Calculated properties

We ran SCAN on Mn3Al3Si2Ge (Fmm2, No. 42) (remark: doubtful: it includes the strain energy of another functional's geometry) and found that its energy relative to the composition-weighted average of MnAlSi and MnAlGe in their I4mm forms is 7.163 meV/atom.